Calculated properties

## gas-phase reaction Ga(NiPr2)3 → Ga(NHiPr)(NiPr2)2 + propene
PBE0-D3(BJ) results
remark: not checked against measurements
enthalpy of activation at 298 K (one step): 259.9 kJ/mol
entropy of activation at 298 K and 1 bar (one step): -2 J/(mol K)

## SiO2 glass with six Si atoms per OH group (represented by Si36O75H6), reaction Si-OH + NH3 → Si-NH2 + H2O of one molecule with one Si-OH bond, min. found across such bonds
PBE0-D3(BJ) on r2SCAN+rVV10 geometries results
remark: the same calculation in r2SCAN+rVV10 missed its lab check on reaction energies; the glass is a bond-switching model
ΔEr (free gas + empty glass → reacted glass + free gaseous byproduct, < 0 if favorable): 0.32 eV